{"formula": "beta-Si3N4", "sg": "P63/m", "case": "interstitial H, charge -1, no free-carrier scattering, 1e20 defects/cm³", "xc": "PBEsol (partly with r²SCAN force constants) + T-matrix and Boltzmann transport", "remark": "the same calculation in r2SCAN missed its lab check on dopants that give free carriers; the defect's scattering is probably a little low; this method makes the pure crystal's conductivity far too high", "κ_lat perpendicular to c at 300 K [W m⁻¹ K⁻¹]": 83.6, "κph(300 K) along c [W m⁻¹ K⁻¹]": 169}